Calculated properties

We ran DFT-PBEsol on GaGeP (space group P3m1) and found that its longitudinal speed of sound in a polycrystal is 5.669 km/s, its transverse speed of sound in a polycrystal is 3.367 km/s and its elastic Debye temperature is 402.3 K.